Simulation summary

At the r2SCAN meta-GGA level, rhombohedral Cd$_{13}$TeS$_{12}$ in R$\bar{3}$, rhombohedral shows an optical dielectric constant calculated with r2SCAN of 8.28.
According to the study of doping limits (r²SCAN, against HSE06's band edges), orthorhombic Sn$_{2}$HfO$_{6}$ in Pmn2$_{1}$, orthorhombic has a p-type Fermi level limit above E$_{v}$ of 0.77 eV and an upper limit of the Fermi level under n-type doping, measured down from the CBM of -1.26 eV.
According to HSE06 hybrid DFT, trigonal B$_{13}$C$_{3}$N$_{12}$ in P$\bar{3}$m1, trigonal has a computed smallest valence-to-conduction band separation at the same k-point of 2.22 eV.
According to r²SCAN+rVV10, orthorhombic germanium(II) bromide in Pnma, orthorhombic has a net spin moment of 0.00 μB per atom.